Calculated properties

[HSE06] O vacancy–NH complex near the amorphous SiO2/amorphous InGaZnO4 interface (model 2), 0.5 Å deep in a-InGaZnO4, measured from interface 1 (remark: one site in one model; includes a wider rearrangement of the stack; a lower structure may be missing; the passivant doesn't stay bonded at the defect; not checked against measurements): dissociation energy into the defect plus a free NH radical (positive if bound), charge +2 conserved = 1.53 eV, energy cost of removing the bound NH as a free radical when ε_F lies at the valence band maximum (VBM) of amorphous InGaZnO4 = 2.48 eV
[HSE06] an O vacancy with added NH near the interface of amorphous Al2O3 on amorphous InGaZnO4, 0.6 Å into the amorphous Al2O3 from interface 1 (remark: one site in one model; the passivant doesn't stay bonded at the defect; not checked against measurements): dissociation energy into the defect plus a free NH radical (positive if bound), charge 0 conserved = 7.02 eV
[HSE06] V_O with NH added, near the amorphous HfO2/amorphous In2O3 interface, 1.0 Å deep in a-HfO2, measured from interface 1 (remark: one site in one model; a lower structure may be missing; the passivant doesn't stay bonded at the defect; its depth differs with its charge; not checked against measurements): energy cost of removing the bound NH as a free radical when ε_F lies at the valence band maximum (VBM) of amorphous In2O3 = 5.28 eV, energy required to remove the bound NH as a free radical with the electron chemical potential at mid-gap of amorphous In2O3 = 3.24 eV